| crystal | space group | case | method | electron work function [eV] |
|---|---|---|---|---|
| intermetallic Mg<sub>4</sub>La<sub>2</sub>PtAg (010) | Amm2, no. 38 | 11.0 Å slab | r2SCAN+SOC | 3.22 |
| Ta3V2C5 | - | (100) film, about 9 Å thick ({211} on the underlying cubic axes) | v2-sregTM | 4.24 |